Simulation summary

## hydroxylated α-cristobalite SiO₂(101) (single silanols, 4.9 OH/nm²), band of the O-H stretch of weakly hydrogen-bonded OH bonded to Hf and Si (one mode per cell) at the reacting site after the step Si-O-H* + HfCl4 → Si-O-HfCl3* + HCl (earlier: SiCl4 binds at O-H and loses Cl as HCl, then H2O replaces the grafted group's Cl with OH, releasing HCl (three times)), 1.6 nm² surface cell
rev-vdW-DF2 results
remark: the product may have lower forms
mean length of the stretching bonds: 0.986 Å